- aqueous Hf-O scission with H3PO4 as the etching species (Hf(OH)F2-OHf(OH)3 cluster for HfO2), 3 further explicit waters, etchant at 1 mol/L, a path on which the metal first binds the new group: LC-ωPBE-D3(BJ)/SMD//B3LYP-D4 (remark: this method missed its lab check; in ωB97M-V/SMD it lies below a neighboring minimum, so is no barrier from that side; includes the metal's uptake of water; the metal may hold too few waters; forms with a further bridge, which can be much lower, were left out) Gibbs energy of the second transition state relative to the separated reactants (H transfer, 25 °C) -134.0 kJ/mol